Calculated properties

orthorhombic TiOI₂ [Imm2]; optB86b-vdW; calculated min. direct gap: 0.38 eV
monoclinic Ca₂InS₂Br₃ [C2/m]; hybrid DFT (HSE06); calculated min. direct gap: 2.78 eV
monoclinic BAsO₃ [Cc]; hybrid DFT (HSE06); calculated min. direct gap: 6.12 eV
rhombohedral Ba₂LaSbO₆ [R-3]; DFT (PBEsol); calculated min. direct gap: 4.12 eV